In-Zn-O in the amorphous phase (In:Zn at. ratio 1:5), O atom (bonded to 2 In and 2 Zn; 3.76 Å from the defect) at interstitial H (charge -1; as a hydroxyl; nearest metals Zn at 2.3 Å, Zn at 2.3 Å, Zn at 2.6 Å, In at 2.6 Å and In at 2.6 Å)
functional: LAK on r2SCAN geometries
remark: such values missed their lab check; a learned potential made the glass; metals trap two of the electrons, and in HSE06 such forms are almost never as stable as charge +1
¹⁷O quadrupole coupling constant (C_Q): 1.45 MHz

the reaction MoCp2Cl2* + B* → MoCp2Cl* + BCl* on Mo(110) precovered with 24.0 B per nm², 1.75 nm² cell
functional: harmonic transition-state theory on r2SCAN+rVV10//rev-vdW-DF2
remark: the same calculation in rev-vdW-DF2 missed its lab check on clean surfaces' barriers; the search may have missed a lower arrangement of the layer; the path may rise further; only an estimate, as no saddle converged; may be too fast, as any rise to the separated fragments isn't counted
log10 of the forward reaction rate per site in s⁻¹ at unit coverages and 200 °C: 0.6
log10 of the forward reaction rate per site in s⁻¹ at unit coverages and 300 °C: 2.7
log10 of the forward reaction rate per site in s⁻¹ at unit coverages and 400 °C: 4.3

uncovered (0001) face of cobalt, O atom (in C5MoO5; bonded to C; one of 3 alike) of the adsorbed product of the step Mo(CO)6 → Mo(CO)5* + CO*, adsorbate coverage of 1.19 per nm²
functional: r2SCAN ΔSCF on r2SCAN+rVV10 geometries
remark: its lab check passed, but had no case like this; the product may have lower forms
O 1s binding energy (referenced to the Fermi level, calibrated to one measured line): 532.37 eV

SiO2 on Si0.75Ge0.25(110) with the in-plane lattice parameter of the Si0.75Ge0.25 fixed to that of Si, Si dangling bond (backed by three Si, a centre of the Pb family) with added O near the interface, d_int = 0.8 Å (in Si0.75Ge0.25, from interface #2)
functional: DFT-r2SCAN
remark: one site in one model; the site was built around H, so may be tight; a lower structure may be missing; the passivant also bonds to other atoms; a nearby site is lower; a lower state of another sort isn't counted; not checked against measurements
binding energy of O relative to a free O atom (positive if bound), charge state -1 before and after binding: 5.51 eV

monoclinic HfO2 (P21/c), Sc-for-Hf substitution neighboring Li at an interstitial site (Sc(Hf)–Li(i)), most stable geometry for each charge state
functional: DFT-HSE06
remark: not checked against measurements
lowest principal value of the force dipole tensor at defect charge q = 0 (positive when it dilates the crystal): -2.6 eV
intermediate eigenvalue of the elastic dipole tensor in charge state 0 (positive for lattice expansion): 0.3 eV
largest principal value of the elastic dipole tensor in charge state 0 (positive for lattice expansion): 7.2 eV

zinc-blende BP (F-43m), Na-for-B substitution (Na(B)), q = +1, spin 1/2, with off-center relaxation of Na, defects at 1×10²⁶ m⁻³, phonon-electron scattering omitted
functional: r2SCAN + T-matrix and Boltzmann transport
remark: this method missed its lab check on dopants that give free carriers; leaves out scattering by the defect's spin or reorientation; rough, as its spin state depends on the k-points; rough, as an atom is too loosely held to be harmonic; its structure depends on the supercell's size
average phonon-defect scattering rate at 1.5 THz due to force-constant changes only: 18 ns⁻¹
average phonon-defect scattering rate at 2 THz due to force-constant changes only: 12 ns⁻¹
average phonon-defect scattering rate at 3 THz due to force-constant changes only: 110 ns⁻¹
average phonon-defect scattering rate at 4 THz due to force-constant changes only: 23 ns⁻¹
average phonon-defect scattering rate at 6 THz due to force-constant changes only: 97 ns⁻¹
average phonon-defect scattering rate at 8 THz due to force-constant changes only: 130 ns⁻¹

ferroelectric Pca2_1 HfO2(111) film sandwiched between Ru(0001) electrodes under short-circuit conditions, t = 8 cation layers, hcp Ru strained to film, monodomain, abrupt interfaces, P = 0 for cubic fluorite
functional: PBEsol on r2SCAN+rVV10 geometries
remark: the same calculation in r2SCAN+rVV10 missed its lab check; includes any change in the interface's bonding
ΔφBn on switching P from pointing toward the electrode to pointing away from it: -0.22 eV

3-layer stack of α-In2Se3 (fourfold side down) in AbBcA CaAbC BcCaB stacking, stacking order: bottom → top, anions: uppercase
functional: rev-vdW-DF2
remark: not checked against measurements; rough, as the gap is nearly or fully closed; sensitive to the choice of valence shells
interlayer binding energy per van der Waals gap: 17.12 meV/Å^2